Simulation summary

Calculations on orthorhombic Eu2Te5 (Cmcm, No. 63) with r²SCAN+rVV10 yield a formation energy of -1.13 eV/atom. Calculations on rhombohedral La7Mo7O30 (R-3, No. 148) with r²SCAN+U yield a formation energy of -2.84 eV/atom. Calculations on orthorhombic Sc3HfTa2N6 (Cmcm, No. 63) with r2SCAN yield a formation energy of -1.92 eV/atom. With r2SCAN, we obtain for rhombohedral Lu2MgNi9 (R3m, No. 160) a formation energy of -0.34 eV/atom. With LDA, we obtain for hexagonal ThRhSn (P-62m, No. 189) a formation energy of -0.94 eV/atom. Calculations on orthorhombic HfNiGe (Pnma, No. 62) with r2SCAN yield a formation energy of -0.77 eV/atom. Calculations on CsRb2SiF7 (P4/mbm) with r2SCAN yield a formation energy of -3.33 eV/atom. With r2SCAN, we obtain for triclinic Hf15ZrC8N8 (P1, No. 1) a formation energy of -1.56 eV/atom.